Simulation summary

crystal; space group; case; theory; remark; result; measured
SiGe; P-3m1, #164; -; DFT (PBEsol); -; bulk modulus 81 GPa; -
Al5P4As; I-4, #82; -; GFN1-xTB (tight binding); -; volume 21 Å³/atom; -
MgAl2ZrO6; R32; at 1.5 GPa; HSE06@PBE; -; calculated smallest direct gap 5.632 eV; -
Sc2LuAlO6; P-6m2; -; r2SCAN meta-GGA; -; "density 5.346 g/cm³; mean distance to the nearest neighbour 2.011 Å; lattice constant a 3.436 Å; lattice constant c 11.78 Å; mean distance from the Lu site to its 3 nearest neighbours 1.984 Å"; -
OsV2B2; P4/mnc, #128; -; DFT (PBE); -; magnetic moment 0.0 μB/atom; -
InCdYO4; R3m, #160; on the lattice of ScCdInO4; HSE06 hybrid DFT; -; calculated band gap 2.7 eV; -
W2CrCN2; Imm2, #44; -; r2SCAN meta-GGA; not the ground state; "density of states within about 0.2 eV of the Fermi level 0.364 states/eV per atom; spin polarisation near the Fermi level 29.16 %; largest spin moment on one atom 2.698 μB"; -
Bi4Au2YLa; P4mm, #99; -; revPBE; -; density of states within about 0.2 eV of the Fermi level 0.393 states/eV per atom; -
rock salt zinc monoxide; -; -; HSE06@PBE; -; calculated band gap 2.6 eV; ZnO (P63mc): band gap 3.2 eV (300 K)
WSnO5; Pmn21, #31; -; DFT (PBE); -; "density 6.259 g/cm³; mean distance to the nearest neighbour 1.900 Å; lattice constant a 3.817 Å; lattice constant b 3.893 Å; lattice constant c 13.66 Å; mean distance from the Sn site to its first shell of neighbours 1.955 Å"; -
AlGaIn2P2As2; Cm, #8; -; DFT-LDA; doubtful: it includes the strain energy of another functional's geometry; energy relative to the Pm order with 62% unlike pairs 4.915 meV/atom; -
lithium hexafluoroarsenate(V); R-3, #148; -; PBE+D3; -; electron effective mass 1.28 m_e; -
BiSbTe3; -; ultrathin sheet; HSE06 hybrid DFT; -; calculated band gap 1.1 eV; -
Sn7Cu3Ni4; P3m1, #156; -; MACE-MPA-0 (machine-learned potential); without LO-TO splitting; highest zone-center phonon 236 cm-1; -
Sn7Si5; C2, #5; -; DFT (PBEsol); -; volume 28 Å³/atom; -
3R-tungsten(IV) sulfide; -; -4.5% biaxial strain in the (0001) plane, other dimensions held; PBE+D3(BJ); -; calculated smallest direct gap 2.031 eV; unstrained WS2 (3R, R3m): smallest direct gap 2.06 eV (77 K, A exciton transition energy, exciton binding not added)